Computed values

DFT-PBEsol run on rhombohedral Li5Br4F in R-3m, no. 166 finished: E_form = -1.8 eV per atom
DFT (LDA) run on rhombohedral AlNiO3 in R-3, no. 148 finished: magnetic moment per atom = 0.2 μ_B/atom
SevenNet-0 (machine-learned potential) run on LaSeO3F in P-1 finished: G_VRH = 15.18 GPa, aggregate Young's modulus Y (VRH) = 40.54 GPa, Voigt-Reuss-Hill Poisson ratio ν_VRH = 0.335, polycrystalline longitudinal sound velocity = 3.933 km/s, aggregate shear-wave velocity VS = 1.958 km/s, ΘD (elastic) = 241.3 K
PET-MAD-S 1.6 (machine-learned potential) run on monoclinic AgHBrI in Pm, no. 6 (remark: without LO-TO splitting) finished: maximum zone-center phonon frequency (no LO-TO splitting) = 2324 cm-1
DFT-r2SCAN run on orthorhombic Mn2LaGe2N in Cmmm, no. 65, -2% biaxial strain in the (001) plane finished: mean atomic volume = 16 Å^3/atom
BLYP run on trigonal AlIn2NSb2 in P3m1, no. 156 finished: theoretical electronic band gap = 0.0 eV
HISS run on orthorhombic Ga2AlZn3Y6 in Immm, no. 71, +3.6% uniaxial strain along [001] finished: D(E) averaged from about 0.4 eV below to about 0.4 eV above EF = 0.465 states/eV per atom, energy relative to the unstrained structure = 10.88 meV atom⁻¹, σ (uniaxial, tension positive) = 4.133 GPa
WC run on cubic AgCu4Y in F-43m, no. 216, on the lattice of YPd4Ag finished: D(E) averaged from about 0.2 eV below to about 0.2 eV above EF = 0.657 states/eV per atom